We ran DFT-PBEsol on Ni12InSi3 (nickel indium silicide) [P4/mmm, No. 123] and found that its lowest optical phonon frequency at Γ (imaginary shown as negative) is 83.27 cm⁻¹.

We ran SevenNet-l3i5 (machine-learned potential) on ScTe2 (scandium telluride) [Immm, No. 71] and found that its lowest optical phonon frequency at Γ (imaginary shown as negative) is 47.73 cm⁻¹.